Computed values

Q: What does r2SCAN+rVV10 give for Al4Sb3As (I-42m)?
A: The density is 4.15 g/cm³ and the cohesive energy is 3.62 eV/atom.

Task: estimate the r2SCAN+rVV10 result for hexagonal Pd₆Ge₂Bi (P6̄2c).
Answer: volume 16 Å³ per atom

Task: estimate the PBEsol result for the (110) surface plane of cubic Ti₂ReAl (Fm3̄m).
Answer: surface energy 2.2 J/m²

Task: estimate the r²SCAN result for the (110) surface plane of triclinic Sr₁₂PbBi₅PtSc₅O₃₆ (P1) (remark: may be polar).
Answer: surface energy 1.2 J/m²

Task: estimate the r²SCAN result for tetragonal SrLa₅Al₈Th₂O₂₄ (P4̄m2).
Answer: bulk modulus 202 GPa

Q: What does r²SCAN give for hexagonal DyNiTl (P6̄2m) (remark: 4f moments left out)?
A: The net magnetic moment is 0.0 μB per atom.

Q: What does r²SCAN give for the (001) surface plane of triclinic Sc₁₇Mo₃TcO₃₅F (P1)?
A: The surface energy is 0.8 J/m².

Q: What does r2SCAN+rVV10 give for the (110) surface plane of L10 PdAg?
A: The work function is 4.8 eV.